Calculated properties

AsGa$_2$In$_2$P$_3$ (No. 9) | optB88-vdW (remark: doubtful: it includes the strain energy of another functional's geometry) | energy of formation -0.26 eV per atom
CsBrF2 (R-3m) | RPA@r2SCAN (remark: doubtful: it includes the strain energy of another functional's geometry) | energy of formation -1.86 eV per atom
AlMnNiRh (No. 47) | HSE06 hybrid DFT (remark: doubtful: it includes the strain energy of another functional's geometry) | energy of formation -0.75 eV per atom
Pt$_5$SbSc (No. 123) | rMS-RPBEl | energy of formation -0.78 eV per atom